Computed values

With r²SCAN+rVV10, we obtain for a free-standing (111) film of 5 cation layers cut from cubic (Fm-3m) ZrO2 (in-plane lattice relaxed, with areas as cut, bare, held to its symmetry) (remark: not checked against measurements; keeps its phase only while its symmetry is held) a mean cation–O bond length for 3-coordinate O at the surface of 2.19 Å, an average Bader charge of 3-fold coordinated surface O of -1.34 e, a mean cation–O bond length for 4-coordinate O at the surface of 2.18 Å and an average Bader charge of 4-fold coordinated surface O of -1.35 e.